DFT results

LaSeS [P2₁/c]; Slack's formula on r2SCAN's elastic constants; phonon thermal conductivity at T = 300 K (Slack model): 5.7 W m⁻¹ K⁻¹
YScO3 [P63cm]; Slack's formula on r2SCAN's elastic constants; phonon thermal conductivity at T = 300 K (Slack model): 5.7 W m⁻¹ K⁻¹; vs lab value: YScO3 (cubic sesquioxide, Ia-3): thermal conductivity 4.1 W/(m K) (single crystal, undoped)
CsTaO₃ (cesium tantalate) [R3̄]; Slack's formula on r2SCAN's elastic constants; phonon thermal conductivity at T = 300 K (Slack model): 2.8 W m⁻¹ K⁻¹
RbBaSr₃MgSbTe₄ [P4/nmm]; Slack's formula on r2SCAN's elastic constants; phonon thermal conductivity at T = 300 K (Slack model): 1.5 W m⁻¹ K⁻¹
BaS₈ [C2]; Slack's formula on r2SCAN's elastic constants; phonon thermal conductivity at T = 300 K (Slack model): 0.6 W m⁻¹ K⁻¹
LaCuO₂ [P6₃/mmc]; Slack's formula on r2SCAN's elastic constants; phonon thermal conductivity at T = 300 K (Slack model): 1.3 W m⁻¹ K⁻¹
K₄ZnMnV₄O₁₄ [P4̄]; Slack's formula on r2SCAN+U's elastic constants; phonon thermal conductivity at T = 300 K (Slack model): 0.9 W m⁻¹ K⁻¹
WO₂ (tungsten dioxide) [Fm3̄m]; Slack's formula on r2SCAN+U's elastic constants; phonon thermal conductivity at T = 300 K (Slack model): 84.0 W m⁻¹ K⁻¹
cristobalite-type BAsO4 [I-4]; Slack's formula on r2SCAN's elastic constants; phonon thermal conductivity at T = 300 K (Slack model): 18.3 W m⁻¹ K⁻¹
La2BiO2 [Cmce]; Slack's formula on r2SCAN+rVV10's elastic constants; phonon thermal conductivity at T = 300 K (Slack model): 2.6 W m⁻¹ K⁻¹
CuPd₃O₄ [Pmna]; Slack's formula on r2SCAN+U's elastic constants; phonon thermal conductivity at T = 300 K (Slack model): 1.0 W m⁻¹ K⁻¹
grossite (calcium dialuminate); Slack's formula on r2SCAN's elastic constants; phonon thermal conductivity at T = 300 K (Slack model): 3.3 W m⁻¹ K⁻¹